{"compound": "orthorhombic B4 Cr3 W3", "space_group": "Amm2", "method": "r²SCAN", "Bader volume averaged over W sites [Å³]": 13.0, "Bader volume averaged over Cr sites [Å³]": 9.4, "Bader volume averaged over B sites [Å³]": 8.8}
{"compound": "Ba2La2MgTi3O12", "space_group": "P-3", "method": "HSE06", "theoretical energy band gap [eV]": 3.47}
{"compound": "La7Co2Ag2", "space_group": "Imm2", "method": "r²SCAN", "R at λ = 450 nm [%]": 58, "R at λ = 550 nm [%]": 61, "R at λ = 633 nm [%]": 64, "R at λ = 650 nm [%]": 64}
{"compound": "monoclinic La2 Li1 Te4", "space_group": "P2_1/m", "method": "HSE06", "theoretical Eg (with SOC) [eV]": 0.00}